First-principles data

Within optB88-vdW//r2SCAN+rVV10, methoxo(methyl)bis(methylcyclopentadienyl)hafnium adsorbed on a full inhibitor layer of butylphosphonic acid (bound by BuPO3H2 + OH* → PC4H10O3* + H2O; 3.4 per nm²), less one molecule per cell, on amorphous SiO2 with 4.1 OH per nm² (1.45 nm² cell) (remark: not checked against measurements; a better pose may have been missed; one patch of a glass that a learned potential made; the slab has a lower form) is found to have an energy change on adsorption of the intact molecule (negative if bound) of -1.28 eV. Within rev-vdW-DF2, SiH₂Cl/C54-TiSi₂(111) (Si-terminated) is found to have a net charge of the adsorbed species by Bader analysis of -0.34 e, a work function shift on adsorption at 1 adsorbate per 1.36 nm² of 0.39 eV and a harmonic ν_max of the adsorbate of 2083 cm^-1. Within ωB97M-V//ωB97X-D3(BJ), the gas-phase ion-pair formation e⁻ + FeCpCl → FeCp⁺ + Cl⁻ + e⁻ (remark: not checked against measurements) is found to have an Eth (thermochemical, 0 K) of 7.82 eV. Within HSE06 on r2SCAN geometries, a Ga atom (bonded to 4 O; 3.77 Å from the defect) at an O vacancy holding one H (charge -1; as H on metal; the missing O was bonded to 2 In, 1 Ga and 1 Zn; nearest metals Ga at 1.7 Å, Zn at 2.6 Å, In at 2.6 Å, In at 3.0 Å and Zn at 3.4 Å) in InGaZnO₄ (amorphous, low density, 4.75 g/cm³) (remark: such values missed their lab check; a learned potential made the glass; it may ionize in a larger cell; metals trap two of the electrons, and in HSE06 such forms are almost never as stable as charge +1; includes a lasting rearrangement of the glass) is found to have a ⁷¹Ga quadrupolar coupling constant C_Q of -19.3 MHz. Within optB88-vdW//r2SCAN+rVV10, the reaction HfCl4 → HfCl3* + Cl* at a full inhibitor layer of bis(dimethylamino)dimethylsilane (bound by SiMe2(NMe2)2 → SiC6H17N2* + ½ H2; 1.9 per nm²) on clean Ru(0001) (1.57 nm² cell) (remark: not checked against measurements; the inhibitors move aside, over an unknown barrier) is found to have a reaction energy from the separated reactants to the adsorbed products of -1.12 eV. a Pca2_1 ZrO₂ (011) slab in vacuum (8 cation layers) (polar axis c, with 3 × (O added as a peroxide) on each face per 38 Å² cell) was studied in r2SCAN+rVV10 (remark: not checked against measurements; includes the effect of the field from its faces' net charge), where its half the slab's total excess 2D stress along the 5.27 Å lattice vector (tensile positive) equals -1.85 N/m, its half the slab's total excess 2D stress perpendicular to the 5.27 Å lattice vector (tensile positive) equals 0.47 N/m and its magnitude of the excess shear force per unit length per face along the 5.27 Å cell edge equals 0.17 N/m. Within rev-vdW-DF2, CH₂CHCH on Si-terminated tetragonal WSi₂(112) is found to have a minimum adsorbate–surface C–Si distance of 1.84 Å, a minimum adsorbate–surface C–W distance of 2.43 Å, an internal C-H bond length of the adsorbate of 1.10 Å and a longest C–C bond in the adsorbed species of 1.50 Å. Within HSE06 ΔSCF on r2SCAN geometries, a pair made of a C substitutional and O at an interstitial site (C_Si–Oᵢ) in c-Si (charge 0, atom: O with 2 Si at 1.61 to 1.63 Å, part of the defect) (remark: such values missed their lab check; one k-point can split like atoms by about 0.3 eV) is found to have an O 1s core-level shift with respect to the oxygen interstitial in the 0 charge state of 0.17 eV. Within RPBE//rev-vdW-DF2, the reaction Si2H6* → 2 SiH3* on Si-terminated MnP-type RhSi(011) (axes b < a < c) (remark: not checked against measurements) is found to have a reaction energy with each species adsorbed separately of -1.38 eV. Within r2SCAN+rVV10, the reaction 1/2 F2(g) → F(surface) on GaN (101̄0) surface, bare before adsorption, with 18.3 × 10¹⁴ F atoms/cm² adsorbed (0.99 nm² cell) (remark: not checked against measurements; a rebuilt layer, which a real surface needn't reach) is found to have an average reaction energy from zero to this coverage of -3.33 eV and a coverage-averaged reaction energy, 12.2 nm⁻² → this coverage of -3.44 eV. One H2 molecule in glassy Si₃N₄ (at one cell's lowest site, centred 2.47 Å from the nearest atom of the undisturbed glass, closest contact H to Si 2.44 Å) was studied in PBE0-D3(BJ) on r2SCAN+rVV10 geometries (remark: not checked against measurements; a learned potential made the glass; for the intact gas, which may also react with the glass), where its incorporation energy relative to the isolated gas species (negative if bound) equals -0.09 eV. gaseous InMe2Et (name: ethyldimethylindium) was studied in ωB97X-D3(BJ), where its zero-point vibrational energy equals 3.679 eV. Within PBE0-D3(BJ), the gas-phase reaction Sn(OEt)4 + HF → SnF(OEt)3 + EtOH (remark: not checked against measurements; the saddle lies below the separated products; the reactants first form a complex; the barrier from the reactants' complex may be much higher) is found to have a one-step enthalpic barrier at 298 K, measured from the isolated reactants of -36.0 kJ/mol and an activation entropy ΔS‡ at 298 K and 1 bar, elementary step, referenced to the isolated reactants of -150 J/(mol K). Within HSE06 ΔSCF on r2SCAN+rVV10 geometries, a surface Ti atom (bonded to F and 4 O; 1.4 Å below the surface's top heavy atom; one of 6 alike) of fluorinated anatase TiO2(001), with 4.7 terminal F per nm² (remark: its lab check passed, but had no case like this; the real surface's full reconstruction is left out; less sure for a transition metal in a compound) is found to have a Ti 2p3/2 CLS relative to the substrate component of -0.10 eV. an unsupported (112) nanosheet comprising 5 cationic layers of t-HfO₂ (P42/nmc) (indexed on a 3.6 × 3.6 × 5.2 Å cell, bare, held to its symmetry) was studied in PBEsol on r2SCAN+rVV10 geometries (remark: not checked against measurements), where its E(parent bulk) − E(monoclinic P21/c bulk) equals 134.8 meV per cation. V_O defect in the interface region of a-Al₂O₃ on a-In₃GaZn₂O₈ (0.4 Å into the amorphous Al2O3 from interface 1, at a site bonded to 3 Al) was studied in hybrid DFT (HSE06) (remark: one site in one model), where its total spin magnetisation in charge state +1 equals 1 Bohr magnetons, its d(Al–Al), shortest across the vacancy in the +1 charge state equals 3.35 Å and its maximum on-site spin moment from Hirshfeld partitioning, on Al, charge state +1 equals 0.40 Bohr magnetons. Within rev-vdW-DF2, solid Al2(tmeda)(Me)6 (molecular crystal, space group P21/c, 2 formula units per primitive cell) is found to have an Al-C bond length (avg.) of 1.995 Å, an Al-N bond length (avg.) of 2.087 Å, a min. intermol. H-H dist. of 2.20 Å, a shortest intermolecular C···H distance of 2.77 Å and a min. intermol. C-C dist. of 3.73 Å. Within CCSD(T)//ωB97X-D3(BJ), the gas-phase ion-pair formation e⁻ + Sn(iPr) → Sn⁻ + iPr⁺ + e⁻ (remark: not checked against measurements) is found to have an Eth (thermochemical, 0 K) of 8.06 eV. Within ωB97M-V//ωB97X-D3(BJ), gaseous ZnCl2(PMe3) (name: dichloro(trimethylphosphine)zinc) is found to have a Zn-centred 4s character of the orbital holding the additional electron in the structurally relaxed anion of 52 %, a Cl-centred 3p character of the orbital holding the additional electron in the structurally relaxed anion of 13 %, a P-centred 3p character of the orbital holding the additional electron in the structurally relaxed anion of 5 %, a fraction of the excess-electron orbital not spanned by the occupied free-atom shells at the anion equilibrium geometry of 22 % and an RMS orbital radius of the additional electron in the relaxed negative ion of 2.2 Å. Within HSE06 ΔSCF on r2SCAN+rVV10 geometries, a Zr atom (in C6H18N3Zr; bonded to 3 N, and to Si of the surface) of the adsorbed product of the step Si-H* + Zr(NMe2)4 → Si-Zr(NMe2)3* + HNMe2 on hydrogen-passivated Si₀.₅Ge₀.₅(100)-2×1 surface (one H on each dimer atom) (coverage 0.82 per nm²) (remark: its lab check passed, but had no case like this; one random arrangement of the alloy; its calibration, in a metal, may not carry over; the product may have lower forms; less sure for a transition metal in a compound) is found to have a binding energy Eb of the zirconium 3d5/2 level with respect to the vacuum level of the surface without adsorbates (calibrated to one measured line) of 184.99 eV. Within r2SCAN+rVV10, Mg-Sn co-doped wurtzite GaN with 8.33% Mg and 8.33% Sn on the cation sites (stress-free, one quasi-random Ga40Mg4Sn4N48 cell) (remark: not checked against measurements) is found to have a kt² of 2.7 %. gaseous SeMe(NHMe) (name: methyl(methylamido)selenium) was studied in ωB97M-V without VV10//ωB97X-D3(BJ) (remark: not checked against measurements), where its static isotropic electronic polarizability α_iso equals 9.61 Å³. An O atom (bonded to 3 In; 2.77 Å from the defect) at an O vacancy holding two H (charge 0; as two H on metals; the missing O was bonded to 4 In; nearest metals In at 2.1 Å, In at 2.4 Å, In at 2.7 Å, In at 2.8 Å and In at 3.5 Å) in non-crystalline In₂O₃ was studied in LAK on r2SCAN geometries (remark: such values missed their lab check; a learned potential made the glass; includes a lasting rearrangement of the glass), where its ¹⁷O C_Q equals 3.94 MHz. Within ωB97M-V//ωB97X-D3(BJ), gaseous Si(nPr)F (name: fluoro(propyl)silicon) (remark: not checked against measurements) is found to have an adiabatic ionisation potential (AIP) of 8.30 eV.